Task: estimate the HISS result for hexagonal LiBeAs(11-20) surface (P6<sub>3</sub>mc) (film 3.8 angstroms in thickness).
Answer: valence band maximum below the vacuum level 4.36 eV

Task: estimate the r²SCAN result for hexagonal Ba<sub>3</sub>IrC<sub>3</sub>N<sub>3</sub>(0001) surface (P6<sub>3</sub>/m) (film 5.7 angstroms in thickness).
Answer: valence band maximum below the vacuum level 1.96 eV

Task: estimate the GGA-PBEsol result for trigonal InAl<sub>3</sub>N<sub>2</sub>P<sub>2</sub>(11-20) surface (P3m1) (film 7.0 angstroms in thickness).
Answer: valence band maximum below the vacuum level 5.07 eV

Q: What does HSE12 give for the (100) surface of MgGa2GeN4 (I-42m) (11.4 Å film)?
A: The valence band maximum below the vacuum level is 6.83 eV.

Task: estimate the HSE12s result for the (100) surface of Rb2CaSn2Se4 (C2/m) (7.7 Å film).
Answer: valence band maximum below the vacuum level 4.91 eV

Task: estimate the r²SCAN result for monoclinic YHOSe(100) surface (P2<sub>1</sub>/m) (film 15.4 angstroms in thickness).
Answer: valence band maximum below the vacuum level 5.45 eV

Q: What does r²SCAN give for monoclinic LaO<sub>2</sub>(010) surface (C2/m) (film 4.1 angstroms in thickness)?
A: The valence band maximum below the vacuum level is 4.29 eV.

Task: estimate the GGA-PBEsol result for trigonal In<sub>3</sub>GaPAs<sub>3</sub>(11-20) surface (P3m1) (film 8.4 angstroms in thickness).
Answer: valence band maximum below the vacuum level 5.21 eV

Task: estimate the r2SCAN+D3(BJ) result for a nanosheet of monoclinic Hf<sub>4</sub>ZrS<sub>10</sub> (C2/m) (2L).
Answer: valence band maximum below the vacuum level 6.70 eV

Task: estimate the sX-LDA result for the (110) surface of NaCaP (F-43m) (19.0 Å film).
Answer: valence band maximum below the vacuum level 4.17 eV

Q: What does GGA-PBEsol give for Se<sub>S</sub> in a sheet of ZrS<sub>2</sub> (Se doping level: 2.08%)?
A: The valence band maximum below the vacuum level is 6.35 eV.

Q: What does r²SCAN give for monoclinic K<sub>5</sub>H<sub>3</sub>F<sub>2</sub>(010) surface (C2/m) (film 3.8 angstroms in thickness)?
A: The valence band maximum below the vacuum level is 3.58 eV.

Task: estimate the HSE03 result for tetragonal MoGaO<sub>4</sub>(110) surface (I4<sub>1</sub>md) (film 4.6 angstroms in thickness) (remark: doubtful: this k-mesh is coarse for a metal).
Answer: valence band maximum below the vacuum level 5.69 eV

Task: estimate the vdW-DF2 result for a sheet of InTe (R-3m) (1 layer).
Answer: valence band maximum below the vacuum level 5.73 eV

Task: estimate the HSE06 result for the (11-20) surface of InCrO2 (R-3m) (9.0 Å film).
Answer: valence band maximum below the vacuum level 3.90 eV

Task: estimate the EV93 result for the (10-10) surface of GaAl2As3 (P63mc) (3.5 Å film).
Answer: valence band maximum below the vacuum level 5.20 eV

Task: estimate the r²SCAN result for rhombohedral NaYTl<sub>2</sub>Cl<sub>6</sub>(11-20) surface (R-3) (film 15.0 angstroms in thickness).
Answer: valence band maximum below the vacuum level 7.14 eV

Task: estimate the LDA result for monoclinic KCaBrI<sub>2</sub>(010) surface (P2<sub>1</sub>/m) (film 9.1 angstroms in thickness).
Answer: valence band maximum below the vacuum level 5.98 eV

Task: estimate the GGA-PBEsol result for the (100) surface of In3Al2AsSb4 (C2) (9.9 Å film).
Answer: valence band maximum below the vacuum level 4.97 eV

Q: What does r²SCAN give for tetragonal K<sub>2</sub>NaSbO<sub>4</sub>(100) surface (I-4) (film 12.2 angstroms in thickness)?
A: The valence band maximum below the vacuum level is 6.33 eV.

Q: What does TASK give for a nanosheet of rhombohedral Y<sub>2</sub>CBr<sub>2</sub> (R-3m) (2L)?
A: The valence band maximum below the vacuum level is 5.90 eV.

Q: What does LDA give for the (110) surface of Cs2Zn2STe2 (C2/m) (8.2 Å film)?
A: The valence band maximum below the vacuum level is 3.94 eV.

Q: What does LDA give for orthorhombic Al<sub>3</sub>BP<sub>3</sub>As(100) surface (Pmm2) (film 9.2 angstroms in thickness)?
A: The valence band maximum below the vacuum level is 5.29 eV.

Task: estimate the WC result for tetragonal SnGe<sub>4</sub>Si(100) surface (I-4m2) (6.1 Å slab, dangling bonds saturated with H).
Answer: valence band maximum below the vacuum level 4.33 eV

Q: What does r²SCAN give for orthorhombic Gd<sub>2</sub>S<sub>3</sub>(001) surface (Pnma) (film 22.6 angstroms in thickness)?
A: The valence band maximum below the vacuum level is 4.45 eV.

Task: estimate the r²SCAN result for a nanosheet of monoclinic SnGeSe<sub>2</sub> (P2<sub>1</sub>/c) (layer number N = 1).
Answer: valence band maximum below the vacuum level 4.77 eV

Task: estimate the HSE06 result for a nanosheet of LaAt<sub>3</sub>.
Answer: valence band maximum below the vacuum level 6.10 eV

Task: estimate the HSE12 result for rhombohedral Na<sub>4</sub>AgCl<sub>5</sub>(11-20) surface (R-3m) (film 4.0 angstroms in thickness).
Answer: valence band maximum below the vacuum level 6.80 eV

Q: What does r²SCAN give for tetragonal BaAl<sub>2</sub>S<sub>4</sub>(100) surface (I422) (film 3.8 angstroms in thickness)?
A: The valence band maximum below the vacuum level is 6.07 eV.

Q: What does HSE12 give for orthorhombic LiCaSb(001) surface (Pnma) (film 12.3 angstroms in thickness)?
A: The valence band maximum below the vacuum level is 3.05 eV.

Task: estimate the vdW-DF-C09 result for tetragonal TiMnO<sub>4</sub>(100) surface (I-4m2) (film 7.4 angstroms in thickness).
Answer: valence band maximum below the vacuum level 6.10 eV

Q: What does HISS give for a nanosheet of GdSI?
A: The valence band maximum below the vacuum level is 7.59 eV.